DFT results

beta-LiPb, neutral Li vacancy defect (VLi), 32 atoms per supercell by MS2 => density of states within about 0.4 eV of the Fermi level 0.353 states/eV per atom